a (100)-oriented marcasite-type CuSe$_2$ surface (12.5 Å thin film) was studied in r2SCAN+rVV10 (remark: doubtful: it includes the strain energy of another functional's geometry), where its surface energy equals 0.63 J/m². The (110) surface of TiHfCN (P4/mmm) (4.5 Å film) was studied in GGA-PBE, where its surface energy equals 1.48 J/m². a (111)-oriented alpha-Al surface (21.0 Å thin film) was studied in PET-OMAD-S (machine-learned potential), where its surface energy equals 0.95 J/m². When Al (Fm-3m) is measured, the mean surface energy is 1.08 J/m² (polycrystal). a (0001)-oriented 2H-Ag surface (12.0 Å thin film) was studied in LDA (remark: doubtful: it includes the strain energy of another functional's geometry), where its surface energy equals 1.16 J/m². Measurements on Ag (Fm-3m) find a mean surface energy of 1.14 J/m² (crystal-vapor). Within RPBE, the (010) surface of Sc3In2N5 (Immm) (4.6 Å film) (remark: doubtful: it includes the strain energy of another functional's geometry) is found to have a surface energy of 0.60 J/m². a (11-20)-oriented rhombohedral Sb surface (R-3m) (17.5 Å thin film) was studied in PET-MAD-S 1.6 (machine-learned potential), where its surface energy equals 0.56 J/m². The (111) surface of Sc3Al (Pm-3m) (12.6 Å film) was studied in PET-OMat-S (machine-learned potential), where its surface energy equals 1.17 J/m². a (010)-oriented Ta$_2$O$_5$ surface (Pmmn) (19.7 Å thin film) was studied in PET-OMAD-S (machine-learned potential) (remark: doubtful), where its surface energy equals 0.76 J/m². a (001)-oriented rock-salt ZnO surface (Fm-3m) (8.5 Å thin film) was studied in SevenNet-0 (machine-learned potential), where its surface energy equals 0.56 J/m². a (100)-oriented AgPd$_3$ surface (I4/mmm) (7.8 Å thin film) was studied in GGA-PBEsol, where its surface energy equals 1.70 J/m². a (001)-oriented Au$_2$K$_2$GeSe$_4$ surface (Fddd) (11.8 Å thin film) was studied in r²SCAN (remark: doubtful: it includes the strain energy of another functional's geometry), where its surface energy equals 0.18 J/m². Within PET-OMat-S (machine-learned potential), a (010)-oriented RuCoLa$_2$O$_6$ surface (P2$_1$/c) (8.6 Å thin film) is found to have a surface energy of 1.06 J/m². Within PET-OMat-S+D3(BJ) (machine-learned potential), a (11-20)-oriented Hf$_2$P$_2$S surface (P-3m1) (5.6 Å thin film) is found to have a surface energy of 1.08 J/m². Within rigid-ion Morse (force field), a (110)-oriented TiSnO$_4$ surface (I4$_1$md) (7.1 Å thin film) is found to have a surface energy of 1.97 J/m². The (11-20) surface of ZnSiN2 (P3m1) (4.6 Å film) was studied in r²SCAN, where its surface energy equals 1.51 J/m². The (110) surface of chalcopyrite CdGeAs2 (I-42d) (4.2 Å film) was studied in r²SCAN, where its surface energy equals 0.49 J/m². Within LDA, a (11-20)-oriented SnGeSeTe surface (R3m) (6.3 Å thin film) (remark: doubtful: it includes the strain energy of another functional's geometry) is found to have a surface energy of 0.58 J/m². Within MACE-MPA-0 (machine-learned potential), the (100) surface of FeCl2 (P42/mnm) (8.9 Å film) (remark: not the ground state) is found to have a surface energy of -0.01 J/m². Within GGA-PBE, a (010)-oriented ordered Ta$_{0.5}$Nb$_{0.5}$P surface (Imm2) (6.7 Å thin film) is found to have a surface energy of 2.62 J/m². The (110) surface of AgPb (Pm-3m) (10.3 Å film) was studied in revPBE (remark: doubtful: it includes the strain energy of another functional's geometry), where its surface energy equals 0.34 J/m². Within MACE-MPA-0+D3(BJ) (machine-learned potential), a (010)-oriented TaAlN$_2$O surface (Cc) (6.1 Å thin film) is found to have a surface energy of 1.61 J/m². Within GGA-PBEsol, a (010)-oriented ordered Ga$_{0.5}$Al$_{0.5}$As surface (Cm) (10.0 Å thin film) is found to have a surface energy of 0.67 J/m². a (010)-oriented Mg$_3$Pb$_2$SnSe$_6$ surface (C2/m) (6.2 Å thin film) was studied in MACE-MPA-0 (machine-learned potential), where its surface energy equals 0.40 J/m². The (110) face of purple plague (Al$_2$Au) (6.4 Å thin film) was studied in SevenNet-l3i5 (machine-learned potential), where its surface energy equals 1.01 J/m². Within r²SCAN, a (11-20)-oriented anti-CdCl2-type Cs$_2$O surface (6.2 Å thin film) is found to have a surface energy of 0.24 J/m². a (100)-oriented IrNi$_3$Ge$_2$Si$_2$ surface (I4mm) (9.3 Å thin film) was studied in CHGNet 0.3.0 (machine-learned potential), where its surface energy equals 0.48 J/m². The (110) surface of YInN2 (P4/mmm) (9.6 Å film) was studied in GGA-PBE, where its surface energy equals 0.78 J/m². a (11-20)-oriented Ga$_3$PAsSb surface (P3m1) (8.1 Å thin film) was studied in MACE-MPA-0 (machine-learned potential), where its surface energy equals 0.46 J/m². Within GGA-PBEsol, the (110) surface of MnAu4 (I4/m) (9.1 Å film) is found to have a surface energy of 1.43 J/m². a (111)-oriented α′-InAg$_3$ surface (9.8 Å thin film) was studied in SevenNet-0 (machine-learned potential), where its surface energy equals 0.57 J/m². The (100) surface of CaN2 (I4/mmm) (7.1 Å film) was studied in MACE-MPA-0 (machine-learned potential), where its surface energy equals 0.43 J/m². Within PBE+D4, the (110) surface of zinc-blende AlAs (F-43m) (22.3 Å film) (remark: doubtful: it includes the strain energy of another functional's geometry) is found to have a surface energy of 0.95 J/m².